DFT results

| Compound | Space group | System | Functional | Remark | Result |
|---|---|---|---|---|---|
| a single Pb adatom on W(110) | - | - | r²SCAN+rVV10 | this method missed its lab check on metal adatoms | atomic adsorption energy with respect to the isolated atom (negative means binding) -4.303 eV |
| Si(100)-(2×1):H surface (one H per dimer atom) after substitution of I for H at 1.7 sites/nm² | - | recoil ejection of SiI from the surface, surface-normal impulse toward the vacuum on all of SiI, linked to the slab by 3 Si–Si bonds, its Si located 2.28 Å below the uppermost atom, 1.18 nm² cell at 0 K | r2SCAN | this method missed its lab check on differences between elements' cohesive energies | energy to remove a neutral SiI fragment to infinity without any relaxation 6.42 eV |
| amorphous Ga2O3 | - | one triplet O2 molecule, at one cell's bottleneck, in a ring of 5 Ga and 5 O atoms, centred 1.66 Å from the nearest atom of the undisturbed glass, closest contact O to Ga 2.28 Å | transition-state theory on r²SCAN+rVV10 | not checked against measurements; a learned potential made the glass; bonds of the glass change; the search can miss sites where the gas takes an electron or reacts; a lower path may be missing; uncertain by an order of magnitude or more; a real film may be far more permeable | log10 permeability coefficient (mol m⁻¹ s⁻¹ Pa⁻¹) for that cell at 25 °C, dilute gas -66.0; log10 permeability coefficient (mol m⁻¹ s⁻¹ Pa⁻¹) for that cell at 200 °C, dilute gas -47.4; log10 permeability coefficient (mol m⁻¹ s⁻¹ Pa⁻¹) for that cell at 400 °C, dilute gas -37.9 |
| 4H-carborundum | - | iron substitutional on silicon (FeSi), 4H structure, defect on Si_h with net charge +2 and 2 unpaired electrons, carrier scattering not included, mean over crystal directions | HSE06 (partly with r²SCAN force constants) + T-matrix and Boltzmann transport | the same calculation in r2SCAN missed its lab check on dopants that give free carriers; the defect's scattering is probably a little low; leaves out scattering by the defect's spin or reorientation; from a small supercell, whose images affect the defect strongly | defect density required to reduce the lattice thermal conductivity by 10% at room temperature 5e+18 cm^-3; defect density required to reduce the lattice thermal conductivity by 50% at room temperature 8.9e+19 cm^-3 |
| wurtzite-phase AlN (0001) layer between two grounded Ti-terminated TiN (111) contacts | - | 8 cation planes thick, rock-salt TiN strained to fit the film, abrupt single-domain model, with 2/3 N added for each outermost cation at its top interface, polarized toward the top interface, at the interface that the polarization points away from | r²SCAN+rVV10 | not checked against measurements | N(film)–Ti(electrode) contacts per unit interface area 12.0 per nm²; length of the shortest contact between nitrogen in the film and titanium in the electrode 2.03 angstrom; mean interfacial bond length between film N and electrode Ti 2.03 angstrom; Al(film)–Ti(electrode) contacts per unit interface area 36.0 per nm²; length of the shortest contact between aluminum in the film and titanium in the electrode 3.16 angstrom; mean interfacial bond length between film Al and electrode Ti 3.17 angstrom |
| bare Ag(111) substrate | - | ordered monolayer of the alkyne C8H6 (R-C≡CH → RCC* + ½ H2, R = phenyl), Γ = 3.47 molecules nm⁻², 1/cell | BEEF-vdW on rev-vdW-DF2 geometries | not checked against measurements | energy of reaction per attached molecule starting from the unfunctionalised substrate and the gas (negative if downhill) 0.06 eV; Φ_bare 4.63 eV |
| clean TiN(100) surface | - | ordered monolayer of the sulfonic acid C18H38O3S (R-SO3H → RSO3* + ½ H2, R = octadecyl) | rev-vdW-DF2 | this kind of calculation missed its lab check | packing density with the lowest energy per molecule among 3.2, 3.74 and 4.48 4.48 molecules/nm² |
| nickel disilicide (NiSi2) | Fm-3m, No. 225 | fluorite structure, uniaxial tension along [110], all other stress components relaxed | r2SCAN | - | true axial stress σt under 1% tensile strain 1.63 GPa; true axial stress σt under 2.5% tensile strain 3.67 GPa; true axial stress σt under 5% tensile strain 6.66 GPa; true axial stress σt under 7.5% tensile strain 9.55 GPa; true axial stress σt under 10% tensile strain 13.0 GPa; true axial stress σt under 12.5% tensile strain 16.2 GPa |
| SiBr3CH3* → SiBr2CH3* + Br* on Si-terminated ZrSi2(021) (c < a < b) | - | - | rev-vdW-DF2 | the saddle is mainly another motion than the bond's breaking | length of the breaking Si-Br bond in the transition state 2.30 angstrom; TS imaginary mode frequency with a frozen slab (absolute value) 40 cm-1; net adsorbate charge at the transition state from Bader analysis -0.13 e; ΔZPE‡ (forward) -0.01 eV |
| Cl_i in a-In-Zn-O (In:Zn = 5:1) | - | - | r2SCAN | a learned potential made the glass; not checked against measurements; a lower hop is often missed; one hop doesn't show how mobile it is | SD of the lowest hop barrier over sites, Cl hopping at charge -1 0.70 eV |
| clean β-Si3N4(0001) surface | - | F atom (in C2F2; bonded to C; F-C 1.35 Å) of reacted hexafluorobutadiene (split into C2F3 (on N and Si), C2F2 (on N and Si) and F (on Si)), coverage = 0.67/nm2 | r²SCAN ΔSCF on r²SCAN+rVV10 geometries | its lab check passed, but had no case like this; the surface is metastable, as it has a lower form; other products may be lower | BE(F 1s) relative to E_vac of the surface prior to adsorption (single-line experimental calibration) 692.03 eV |
| amorphous Ga-Zn oxide (Ga:Zn = 1:2) | - | Zn atom (bonded to 4 O; 2.37 Å from the defect) at an O vacancy holding two H (charge +2; as one H on metal and a hydroxyl; the missing O was bonded to 2 Ga and 1 Zn; nearest metals Ga at 1.9 Å, Ga at 1.9 Å, Ga at 2.9 Å, Zn at 3.0 Å and Zn at 3.3 Å) | r2SCAN | not checked against measurements; a learned potential made the glass; without the cell's charged background, about 0.2 eV higher per unit of positive charge; with the core hole its sign may differ | initial-state zinc 1s core-electron binding energy minus its mean value in the film without defects -0.23 eV; initial-state zinc 1s core-electron binding energy minus that of the same atom without the defect -0.11 eV |
| HfSe2 under ZrSSe (Se-Zr-S from the bottom), AbC CaB-stacked bilayer | - | anion positions in capital letters, lowest plane first, strained to remove the lattice mismatch | optB86b-vdW | not checked against measurements; sensitive to the choice of valence shells | E − E(AbC AbC) 88.92 meV per unit cell; interlayer distance between facing atomic planes 3.615 angstrom |
| HfSiO4 | I41/amd | P on Si's site next to a vacancy of Hf, charge -1, atom: P with 4 O at 1.50 to 1.56 Å, part of the defect | r²SCAN ΔSCF | such values missed their lab check, which had only other elements | ΔEB(P 2p) relative to P_Si (q = +1) -1.14 eV; P 2p initial-state CLS vs. P_Si (q = +1) -1.17 eV; final-state screening term in ΔEB(P 2p) relative to P_Si(q = +1) 0.03 eV |
| bare Al(111) | - | ordered monolayer of the phosphonic acid C18H39O3P (R-PO(OH)2 → RPO3H* + ½ H2, R = octadecyl), 4.84 molecules per nm², 1 per cell | rev-vdW-DF2 | this kind of calculation missed its lab check; such changes were mostly too negative; a thicker slab binds a little more weakly | work function shift relative to the uncoated surface -2.10 eV |
| indium zinc oxide (amorphous, 1 In per 1 Zn) | - | Zn atom (bonded to 4 O; 2.59 Å from the defect) at an O vacancy holding two H (charge 0; as two H on metals; the missing O was bonded to 3 In; nearest metals In at 1.9 Å, In at 2.3 Å, In at 2.4 Å, Zn at 3.2 Å and Zn at 3.3 Å) | r2SCAN | such values missed their lab check; a learned potential made the glass; includes a lasting rearrangement of the glass | ⁶⁷Zn quadrupolar coupling constant C_Q 14.6 MHz; EFG asymmetry parameter η 0.49 |
| THF-loss channel leading to TiCl4⁻ in gas-phase DEA to TiCl4·THF | - | thf: tetrahydrofuran | B2GP-PLYP-D3(BJ)//ωB97X-D3(BJ) | not checked against measurements | thermochemical onset at 0 K -1.99 eV |
| the reaction RhCl(CO)2* → RhCl(CO)* + CO* on Rh(111) precovered with 5.0 C2H5 per nm² | - | 1.01 nm² cell | harmonic transition-state theory on RPBE//rev-vdW-DF2 | the layer rearranges into a higher form than its reference, and a lower one may exist; the saddle has no imaginary mode on a rigid slab; may be too fast, as any rise to the separated fragments isn't counted | log₁₀ of the forward rate constant kf (s⁻¹) at 200 °C 11.6; log₁₀ of the forward rate constant kf (s⁻¹) at 300 °C 11.7; log₁₀ of the forward rate constant kf (s⁻¹) at 400 °C 11.8 |
| ordered In0.5Ga0.5As | - | As knock-on, CuAu-type ordered zinc blende, 2 Ga + 2 In nearest neighbours, 144-atom supercell, 0 K, PKA ≈3° from [111] and 70° from the nearest bond, impact parameter 2.2 Å to the As atom 3.3 Å ahead along the path, single trajectory at E_PKA = 9.95 eV | r²SCAN molecular dynamics | - | ΔE_pot at 60.95 fs (relative to the pristine crystal) 7.20 eV; ΔE_pot at 90.76 fs (relative to the pristine crystal) 8.29 eV; ΔE_pot at 135.76 fs (relative to the pristine crystal) 7.91 eV; ΔE_pot at 203.26 fs (relative to the pristine crystal) 8.78 eV; ΔE_pot at 300.76 fs (relative to the pristine crystal) 7.92 eV |
| tetragonal SrTiO3(001) (TiO2 termination), clean at the outset, carrying 7.4 adsorbed HCl per nm² | - | periodic surface cell, 1.21 nm² in area | r²SCAN+rVV10 | a rebuilt layer, which a real surface needn't reach | ΔV_vac relative to the unmodified surface, referenced to the bulk-like potential in the slab interior 0.92 eV |
| near-interface V_O, amorphous Al2O3 on 1L MoS2 | - | 3.7 Å into the amorphous Al2O3 from interface 1, total charge +1, reaction: H in the O vacancy → the vacancy + H on a nearby anion | HSE06+D3(BJ) | one path at one site in one model; not checked against measurements | activation barrier in the forward direction 3.08 eV; backward barrier 0.32 eV; total-energy change from initial to final state 2.76 eV |
| indium zinc oxide (amorphous, 1 In per 5 Zn) | - | Zn atom (bonded to 4 O; 3.84 Å from the defect) at interstitial H (charge +1; as a hydroxyl; nearest metals Zn at 2.4 Å, Zn at 2.4 Å, Zn at 2.5 Å, Zn at 2.8 Å and Zn at 2.8 Å) | r2SCAN | not checked against measurements; a learned potential made the glass; without the cell's charged background, about 0.2 eV higher per unit of positive charge; with the core hole its sign may differ | initial-state zinc 1s core-electron binding energy minus its mean value in the film without defects 0.15 eV; initial-state zinc 1s core-electron binding energy minus that of the same atom without the defect 0.07 eV |
| amorphous In-Ga-Zn oxide (In:Ga:Zn = 3:1:2) | - | In atom (with a share of the trapped electrons; neighbours O at 2.10, 2.20, 2.33 and 2.42 Å; nearest metal In at 2.78 Å; 1.88 Å from the defect) at an O vacancy (charge 0; the missing O was bonded to 3 In and 1 Ga; nearest metals In at 1.9 Å, In at 2.1 Å, In at 2.3 Å, Ga at 2.9 Å and Zn at 3.3 Å) | HSE06 on r²SCAN geometries | such values missed their lab check, which had only other elements; a learned potential made the glass | C_Q(¹¹⁵In) -389 MHz; EFG asymmetry parameter η 0.31 |
| ClF3 adsorbed on bare GaN(10-10) | - | coverage 1.01 per nm², reacted: split into Cl (on N) and 3 × F (on Ga), 3 Cl-F bonds opened | r²SCAN+rVV10 | - | min. d(Cl–N), adsorbate Cl to surface N 1.77 angstrom; min. d(F–Ga), adsorbate F to surface Ga 1.75 angstrom |
| amorphous Ga-Zn oxide (Ga:Zn = 2:1) | - | O atom (bonded to 2 Ga and 1 Zn; 3.39 Å from the defect) at interstitial H (charge -1; as a hydroxyl; nearest metals Ga at 2.5 Å, Ga at 2.7 Å, Ga at 3.1 Å, Ga at 3.3 Å and Ga at 3.3 Å) | r2SCAN | such values missed their lab check; a learned potential made the glass; metals trap two of the electrons; includes a lasting rearrangement of the glass | ¹⁷O NMR quadrupolar coupling parameter C_Q 5.42 MHz; EFG asymmetry parameter η 0.74 |
| baddeleyite-type hafnium(IV) oxide | - | nitrogen–calcium complex (NO–CaHf), charge +2, spin 1/2, on the O site with 3 Hf at a mean 2.08 Å, about C1 symmetry, nucleus: Hf with 7 O at 2.05 to 2.22 Å and 1 N at 2.60 Å, 2.6 Å from the atom with the most spin | HSE06 | - | spin density integrated over the atom's Voronoi cell 0.012 electrons; d-orbital spin population in the atom's PAW sphere 0.009 electrons |
| atomic Br adsorbed on Mo(321) precovered with 7.2 Br per nm² | - | 1.11 nm² cell | rev-vdW-DF2 | this method missed its lab check on clean surfaces | adsorption energy, with more negative values meaning stronger binding -3.34 eV; change in adsorbate binding energy from the clean surface (positive = weakened, negative = strengthened) 0.91 eV |
| diamond-cubic germanium | Fd-3m, No. 227 | phosphorus–phosphorus complex (PGe–PGe), spin state with total moment 1 μB for defect charge +1 and 0 μB for defect charge 0 | r2SCAN | the pair isn't bound at some charges; such energies were too low in their lab check | vertical optical emission energy, conduction band to defect, charge +1 before capture 0.13 eV; vertical excitation energy from the defect level to the CBM, initial charge state 0 0.37 eV; vertical photoluminescence energy for hole capture at charge 0 0.08 eV; vertical photoionization energy for hole emission from charge state +1 0.32 eV |
| Si3H8* dissociation into SiH3SiHSiH3* and H* on Si-terminated NbSi2(10-12) with 9.1 preadsorbed Cl atoms per nm² | - | slab area 1.53 × 10⁻¹⁴ cm² per cell | r²SCAN+rVV10//rev-vdW-DF2 | the same calculation in rev-vdW-DF2 missed its lab check on clean surfaces' barriers; the surface itself rearranges; an adsorbed state may be short-lived; it may split as it lands; the layer has a lower arrangement that the search missed; the barrier may be too high, as the path starts above the reactants' lowest state; the layer rearranges into a higher form than its reference, and a lower one may exist; the search may have missed a lower arrangement of the layer; may include a further rebuilding of the surface | barrier height from the adsorbed reactant to the transition state 2.15 eV |
| elemental iron (Fe) | Im-3m, No. 229 | fully relaxed (110)[001] shear deformation | PBEsol | - | stored elastic energy under 21% shear deformation 153.9 meV atom⁻¹ |
| dissociation of adsorbed MoF6 into MoF5* and F* on Si-terminated Mo3Si(110) bearing 5.9 CH3 per nm² | - | slab area 1.35 × 10⁻¹⁴ cm² per cell | rev-vdW-DF2 | this method missed its lab check on clean surfaces' barriers; the layer rearranges into a higher form than its reference, and a lower one may exist; DFT didn't follow the whole path | barrier height from the adsorbed reactant to the transition state 0.50 eV; change in transition-state energy from the clean surface, with both energies relative to the gas 0.31 eV |
| amorphous In-Ga-Zn-O (In:Ga:Zn = 1:3:6) | - | O atom (neighbours Zn at 1.90 Å (which has 3 O), Zn at 1.95 Å (4 O), Zn at 1.98 Å (4 O), Zn at 2.04 Å (4 O); 2.84 Å from the defect) at interstitial H (charge -1; as H on metal; nearest metals Zn at 1.6 Å, Zn at 1.7 Å, Zn at 2.8 Å, Zn at 2.8 Å and Ga at 2.9 Å) | r2SCAN | such values missed their lab check; a learned potential made the glass; usually not the lowest form at this charge; includes a lasting rearrangement of the glass; the sign means little, as η is near 1 | ¹⁷O NMR quadrupolar coupling parameter C_Q -1.25 MHz; EFG asymmetry parameter η 0.92 |